DFT results

According to r2SCAN+rVV10, a SrRuO3/t-PbTiO3 (P4mm)/SrRuO3 (001) junction with SrO-terminated electrodes at zero bias (short circuit) (17 cation planes thick, ending in TiO2, cubic perovskite SrRuO3 strained to fit the film, abrupt single-domain model, with Nb in place of all the outermost cations at its top interface, polarized away from the top interface, reached by spontaneous reversal from the opposite polarity) (remark: not checked against measurements; sensitive to the k-mesh; carriers spilled into the film in r2SCAN+rVV10, so barriers and fields reflect a pinned band edge, not the interface) has an out-of-plane internal field E_int in the film (positive if parallel to the polarization) of -1.9 MV/cm.
According to RPBE on r2SCAN+rVV10 geometries, a shorted capacitor of polar (Pca21) Hf0.5Zr0.5O2 (001) between N-ended TiN(111) electrodes (8 cation planes thick, ordered alloy, rock-salt TiN strained to fit the film, abrupt single-domain model, polarization counted from cubic fluorite, with 1 O added for each outermost cation at its top interface, polarized away from the top interface) (remark: not checked against measurements; an electrode reconstructed; sensitive to spin) has an out-of-plane internal field E_int in the film (positive if parallel to the polarization) of 3.2 MV/cm.
At the PBEsol on r2SCAN+rVV10 geometries level, a SrNbO3/t-KNbO3 (P4mm)/SrNbO3 (001) junction with SrO-terminated electrodes at zero bias (short circuit) (17 cation planes thick, ending in NbO2, cubic perovskite SrNbO3 strained to fit the film, started as one domain, polarity named as it started) (remark: not checked against measurements; the film split into two opposed domains, so its polarization and field are only means; sensitive to the k-mesh; carriers spilled into the film in r2SCAN+rVV10, so barriers and fields reflect a pinned band edge, not the interface; rough, as the potential in the film isn't linear) shows an out-of-plane internal field E_int in the film (positive if parallel to the polarization) of 0.3 MV/cm.
According to r2SCAN+rVV10, a metal-ferroelectric-metal stack of (111)-oriented Pca2_1 Hf0.5Zr0.5O2 and Pt(111) electrodes at zero bias (6 cation planes thick, ordered alloy, fcc Pt strained to fit the film, abrupt single-domain model, polarization counted from cubic fluorite, with 1/2 O removed and 1/2 N added for each outermost cation at its top interface, polarized toward the top interface) (remark: not checked against measurements; an electrode reconstructed) has an out-of-plane internal field E_int in the film (positive if parallel to the polarization) of -1.3 MV/cm.
At the RPBE on r2SCAN+rVV10 geometries level, (001)-oriented polar orthorhombic Hf0.5Zr0.5O2 (space group Pca2_1) between short-circuited (110)-oriented molybdenum electrodes (8 cation planes thick, ordered alloy, bcc Mo strained to fit the film, abrupt single-domain model, polarization relative to cubic fluorite, Ti replacing the metal in the top electrode's first plane, P pointing toward the top interface) (remark: not checked against measurements; a band edge is near the Fermi level in r2SCAN+rVV10, so carriers may spill into the film) shows an out-of-plane internal field E_int in the film (positive if parallel to the polarization) of -5.8 MV/cm.
At the LDA on r2SCAN+rVV10 geometries level, a short-circuited Pt(111)/wurtzite Al0.67Sc0.33N(0001)/Pt(111) capacitor (8-cation-plane film, zigzag-chain ordered alloy, fcc Pt electrodes strained in-plane to match the film, sharp interfaces, single domain, Mo monolayer in place of the interfacial Pt plane of the top electrode, P directed toward the top interface) (remark: not checked against measurements; an electrode reconstructed) shows an out-of-plane internal field E_int in the film (positive if parallel to the polarization) of -1.7 MV/cm.
According to LDA on r2SCAN+rVV10 geometries, a short-circuited Mo(110)/wurtzite Al0.67Sc0.33N(0001)/Mo(110) capacitor (8 cation planes thick, ordered alloy with zigzag chains of the rarer cation, bcc Mo strained to fit the film, single domain, with In in place of all the outermost cations at its top interface, polarized toward the top interface) (remark: not checked against measurements; an interface reacted) has an out-of-plane internal field E_int in the film (positive if parallel to the polarization) of 1.1 MV/cm.
At the r2SCAN+rVV10 level, a T-phase (P4mm) KNbO3 (001) layer between two grounded V (001) contacts (16 cation planes thick, ending in NbO2 below and KO above, bcc V strained to fit the film, abrupt single-domain model, polarized away from the top interface) (remark: not checked against measurements; the electrode is strained by up to 5.8%; sensitive to the k-mesh; carriers spilled into the film in r2SCAN+rVV10, so barriers and fields reflect a pinned band edge, not the interface) shows an out-of-plane internal field E_int in the film (positive if parallel to the polarization) of 0.5 MV/cm.
At the RPBE on r2SCAN+rVV10 geometries level, a shorted capacitor of tetragonal (P4mm) PbTiO3 (001) between Ni-ended NiAl(001) electrodes (16 cation planes thick, ending in TiO2 below and PbO above, CsCl-type NiAl strained to fit the film, abrupt single-domain model, polarized toward the top interface) (remark: not checked against measurements) shows an out-of-plane internal field E_int in the film (positive if parallel to the polarization) of -1.7 MV/cm.
According to TASK on r2SCAN+rVV10 geometries, a slab of hexagonal wurtzite AlN(0001) in contact on both sides with the (0001) surface of short-circuited ruthenium electrodes (16 cation planes thick, hcp Ru strained to fit the film, abrupt single-domain model) (remark: not checked against measurements; sensitive to the k-mesh) has an out-of-plane internal field E_int in the film (positive if parallel to the polarization) of 0.3 MV/cm.
At the RPBE on r2SCAN+rVV10 geometries level, a metal-ferroelectric-metal stack of (111)-oriented Pca2_1 Hf0.5Zr0.5O2 and Rh(111) electrodes at zero bias (6 cation planes thick, ordered alloy, fcc Rh strained to fit the film, abrupt single-domain model, polarization counted from cubic fluorite, with 1 O added for each outermost cation at its top interface, polarized away from the top interface) (remark: not checked against measurements) shows an out-of-plane internal field E_int in the film (positive if parallel to the polarization) of -3.8 MV/cm.
According to TASK on r2SCAN+rVV10 geometries, an MFM capacitor at V = 0 (film: Pca21 ZrO2 (001), both electrodes: TiN (111) with N termination) (d = 8 cation planes, B1-phase TiN strained to be commensurate with the film, one domain, abrupt junctions, P referred to the cubic fluorite parent phase) (remark: not checked against measurements; an electrode reconstructed) has an out-of-plane internal field E_int in the film (positive if parallel to the polarization) of 9.7 MV/cm.